First-principles data

| compound | space group | case | theory | remark | computed band gap [eV] | measured |
|---|---|---|---|---|---|---|
| monoclinic nickel diphosphide | C2/c, no. 15 | (001) surface plane, 7.3 Å film | DFT-PBEsol | doubtful | 0.0 | bulk NiP2 (C2/c): optical gap = 0.73 eV (300 K, direct) |
| C4 N2 Nb3 Ta3 | Pm, no. 6 | - | TPSS | - | 0.0 | - |
| Co1 Ge1 La1 Mn1 | R3m, no. 160 | - | DFT-PBEsol | - | 0.0 | - |
| cubic thallium(I) iodide | - | (110) surface plane, 11.9 Å film | DFT (r2SCAN) | - | 2.2 | bulk TlI (Cmcm): band gap = 2.79 eV |
| hcp Pt | P63/mmc | (11-20) surface, 9.7 Å film | DFT-PBEsol | - | 0.0 | bulk Pt (Fm-3m): band gap = 0 eV (a metal, no gap) |
| WSi₂ (tungsten disilicide) | - | (110) film, about 11 Å thick, with Mo for the outermost W | DFT-PBE | - | 0.0 | - |
| Ga3PAs2 | P3m1 | - | DFT-PBEsol | - | 0.8 | - |
| As3 I3 Te2 W4 | Pm, no. 6 | sheet, 1 layer | PBE+D3(BJ) | - | 0.0 | - |